- ordered Zn₀.₅Hg₀.₅In₂S₄ (F4̄3m): PBE+D3(BJ) K0 72 GPa
- cubic cobalt zirconium hexafluoride, Ta_{Zr} defect, 1 out of 4: r2SCAN meta-GGA (remark: doubtful: the cells may be in different spin or electronic states, so their differences needn't come from the stated change) energy of substitution 1.77 eV
- ordered In₀.₄Ga₀.₄Al₀.₂As (R3m), (112̄0) face, 4.2 Å thick: DFT (PBE) E_vac − E_CBM 3.64 eV
- TiAl (P-3m1), Nb substituting for Ti, 1 in 18: PET-OMat-S (machine-learned potential) energy of substitution 0.26 eV